Calculated properties

Crystal	Symmetry	Functional	NN Pd–O separation [Å]	NN Mg–O separation [Å]	NN Sr–O separation [Å]
Sr3MgPdO6	R-3c	r2SCAN	2.02	2.16	2.48